Calculated properties

rev-vdW-DF2 gives BH2N(CH3)2(ads) on Mo(321) a nearest-neighbour B_ads–Mo_surf distance of 2.32 Å, a nearest-neighbour H_ads–Mo_surf distance of 1.96 Å, a nearest-neighbour N_ads–Mo_surf distance of 2.26 Å, a longest B-H bond length in the adsorbate of 1.29 Å, a d(B–N) in the adsorbate of 1.51 Å and a longest N-C bond length in the adsorbate of 1.48 Å.